Compound	System	Method	Remark	Depth of the projectile (at 30.8 fs) [Å]	Depth of the projectile (at 61.9 fs) [Å]	Depth of the projectile (at 90.6 fs) [Å]	Depth of the projectile (at 115.9 fs) [Å]	Depth of the projectile (at 163.7 fs) [Å]	Depth of the projectile (at 189.3 fs) [Å]
HfO2(-111) (monoclinic, clean surface)	one impact of a neutral 50 eV Ar atom, incident along the normal, aimed at a point 0.1 Å from the highest atom, which is O, on a line that passes 0.10 Å from O at the top and 1.82 Å from Hf 0.9 Å below the top, slab at 0 K, depths below the host's highest atom, negative above it	r2SCAN molecular dynamics	one trajectory, not a mean	-0.14	-0.09	-0.61	-1.18	-2.35	-2.97